DFT results

| Compound | Space group | Functional | Work function [eV] |
|---|---|---|---|
| (010)-oriented Zr₆ReZn₅ surface | Cmmm | DFT (r2SCAN) | 4.18 |